Calculated properties

1. L12 NbRu3 [Pm-3m], at 7.5 GPa: MACE-MPA-0 (machine-learned potential) (remark: without LO-TO splitting) highest zone-center phonon frequency 180 cm-1
2. ordered CuIn0.75Ga0.25O2 [P-3m1]: DFT (PBEsol) (remark: doubtful) hole mass (harmonic mean over directions) 2.721 m_e